Formula & Symmetry & Case & Functional & Remark & Result \\
\hline
Ba2SeS & R-3m & Cl on S's site, in the growth that favours it most & r2SCAN+rVV10 with HSE06 band edges & further charges may be stable & formation energy with Fermi level at valence band top (charge +1) -2.77 eV; formation energy with Fermi level at valence band top (charge 0) 0.10 eV \\
Sr3Hg2 & P4/mbm & - & r2SCAN & - & field gradient Vzz (Hg) 8.01 ×10²¹ V/m²; field gradient's asymmetry (Hg) 0.80; quadrupole coupling size (Hg) 75.0 MHz; highest NQR line (Hg) 41.3 MHz \\
CaGa2P2 & P63/mmc & S at the P position & HSE06 & - & transition level above valence band (+1/0) 0.61 eV; transition level below conduction band (+1/0) 0.15 eV; transition level above valence band (0/-1) 0.73 eV; transition level below conduction band (0/-1) 0.03 eV \\
AuAlTe2 & Cc & - & r2SCAN+rVV10 & - & field gradient Vzz (Au) 38.0 ×10²¹ V/m²; field gradient's asymmetry (Au) 0.29; quadrupole coupling size (Au) 502 MHz; highest NQR line (Au) 255 MHz \\
a-Sb59S29Te12 & - & - & r2SCAN with HSE06's shift & a learned potential made the glass; this method failed a lab check: Tauc gap, between like materials & theoretical Tauc gap 0.584 eV \\
trigonal GST124 & - & - & r2SCAN with spin–orbit coupling & The undoped crystal's own electrons and holes change the coefficient by 10 μV/K or more up to 10¹⁸ per cm³ at 300 K, up to 10¹⁹ at 600 K and up to 10²⁰ at 900 K, and the second set's often at heavier doping and lower temperature too. Those values hang on the gap, and on giving electrons and holes the same relaxation time. r2SCAN usually makes a gap too narrow. HSE06 gives these bands a gap of 0.21 eV & undoped Seebeck coefficient with scattering by density of states (300 K) 41 μV/K; undoped Seebeck coefficient with scattering by density of states (600 K) 21 μV/K; undoped Seebeck coefficient with scattering by density of states (900 K) 14 μV/K \\
zincblende boron nitride & - & - & r2SCAN & - & largest Pockels coefficient 0.12 pm/V; largest n3r 1.15 pm/V; largest n3r over the permittivity along the field 0.17 pm/V \\
CaYAg & I4mm & - & r2SCAN & - & nearest neighbours (Y–Ag) 3.05 Å; nearest neighbours (Ca–Ag) 3.24 Å \\
La2W2O9 & P-1 & W on La's site, site 2i at 0.12 0.41 0.27 & r2SCAN with HSE06 band edges & - & zero phonon line (hole capture at charge +2) 3.36 eV; relaxation energy (hole capture at charge +2) 1.07 eV; mean phonon energy (hole capture at charge +2) 75 meV; lower bound on the Huang Rhys factor (hole capture at charge +2) 14.4; classical barrier to nonradiative capture (hole capture at charge +2) 1.22 eV; emission peak if radiative (hole capture at charge +2) 2.29 eV \\
CsUS2 & P63/mmc & - & r2SCAN+rVV10 & - & energy of formation -1.77 eV per atom \\
Ba4P2I & R-3m & - & r2SCAN+rVV10 & - & plasma frequency 0.39 eV; rms Fermi velocity 1.52 ×10⁵ m/s; resistivity times mean free path 588 ×10⁻¹⁶ Ω m²; lowest plasma frequency 0.09 eV; highest plasma frequency 0.47 eV; resistivity times mean free path along best axis 407 ×10⁻¹⁶ Ω m² \\
NiRhIr & Imm2 & Ir-193 Mossbauer data & r2SCAN & - & quadrupole splitting (Ir) -1.05 mm/s; field gradient Vzz (Ir) -6.78 ×10²¹ V/m²; field gradient's asymmetry (Ir) 0.16 \\
amorphous Si66La29Sr5 oxide & - & - & r2SCAN+U with HSE06's shift & a learned potential made the glass & theoretical Tauc gap 6.299 eV; refractive index at 633 nm 1.700 \\
Cu2AlBSe4 & I-4 & - & r2SCAN & signs depend on the cell's orientation & electrons' part of the Pockels coefficient (r41) 0.21 pm/V; electrons' part of the Pockels coefficient (r63) 0.20 pm/V \\
PtIn2 on AlN(10-10) & - & - & r2SCAN with HSE06 band edges & this method failed its lab check & electron barrier 2.74 eV; hole barrier 2.87 eV \\
Sc2WO6 & P42/mnm & Mn on Sc's site, in the growth that favours it most & r2SCAN with HSE06 band edges & further charges may be stable & formation energy with Fermi level in mid gap 0.39 eV \\
Tl/InGaAs2 (110) Schottky junction & - & - & r2SCAN & - & interface energy 0.45 J/m² \\
NiIrB & Fdd2 & - & r2SCAN with spin–orbit coupling & - & magnetic anisotropy constant 0.45 MJ/m³; magnetic anisotropy energy 0.094 meV per magnetic atom \\
La2Rh4AuSb3 & P-4m2 & 197Au Mössbauer spectrum & r2SCAN & - & quadrupole splitting (Au) 0.70 mm/s; field gradient Vzz (Au) 6.59 ×10²¹ V/m²; field gradient's asymmetry (Au) 0.00 \\
8H-ZnS & P63mc & electrons & HSE06 with spin–orbit coupling & - & Seebeck coefficient at 300 K (doping 1e+18 per cm³) -289 μV/K; Seebeck coefficient at 300 K (doping 1e+19 per cm³) -118 μV/K \\
TiV3 & P4/nmm & - & r2SCAN & - & electrons outside the atoms per formula unit 0.05 \\
α-cristobalite-structured SiO2 (001) covered by Sn (100) & - & - & r2SCAN+rVV10 & - & spacing 2.95 Å \\
AgMnOS & P4/nmm & - & r2SCAN with spin–orbit coupling & - & magnetic anisotropy constant -0.27 MJ/m³; magnetic anisotropy energy -0.11 meV per magnetic atom \\
Ba3Sr3AuIn2 & P-62m & - & r2SCAN & - & field gradient Vzz (Sr) -1.79 ×10²¹ V/m²; field gradient's asymmetry (Sr) 0.35 \\
Rb3LaNp2Te6 & C2/m & - & r2SCAN+rVV10 & - & mean Bader basin volume (Rb) 30.0 Å³; mean Bader basin volume (La) 23.9 Å³; mean Bader basin volume (Np) 24.3 Å³; mean Bader basin volume (Te) 51.6 Å³ \\
cubic Sc2O3 & Ia-3 & interstitial W & r2SCAN with HSE06 band edges & further charges may be stable & transition level above valence band (+3/+2) 2.92 eV; transition level below conduction band (+3/+2) 2.78 eV; transition level above valence band (+2/+1) 3.09 eV; transition level below conduction band (+2/+1) 2.61 eV; transition level above valence band (+1/0) 4.21 eV; transition level below conduction band (+1/0) 1.49 eV \\
P63/mmc K3Bi(0001) on P-3m1 ZrS2(0001) & - & - & r2SCAN+rVV10 with HSE06 band edges & this method missed its lab check & conduction offset (film less substrate) -0.23 eV \\
Mg3SeS2 & Immm & Se self-interstitial & r2SCAN with HSE06 band edges & - & transition level above valence band (+2/+1) 0.10 eV; transition level above valence band (+1/0) 0.69 eV \\
AcGeIrO6 & P-31c & - & r2SCAN shifted to the HSE06 gap & - & direct absorption at 589 nm 11 per μm \\
ScCo2In & Pmma & - & r2SCAN with spin–orbit coupling & - & orbital moments (spins along a, Sc) -0.012 μB; orbital moments (spins along b, Sc) -0.021 μB \\
Tl2BaIrO6 & Pmn21 & - & r2SCAN & - & net spin moment (with spin-orbit coupling) 0.97 μB per formula unit \\
Ba2PdAuIn4 & Amm2 & - & r2SCAN & - & quadrupole coupling size (Au) 193 MHz; highest NQR line (Au) 99.2 MHz \\